Calculated properties

DFT-PBEsol run on TiIrCoAl (P4mm) finished: volume = 13.1 Å³/atom
DFT-PBEsol run on TiNb2Ru6Al3 (Immm) finished: volume = 14.1 Å³/atom
BEEF-vdW run on GaAlZn2Ag2Se6 (P1) finished: volume = 25.5 Å³/atom
DFT-r2SCAN run on Sn3TiBa4S12 (I4mm) finished: volume = 27.0 Å³/atom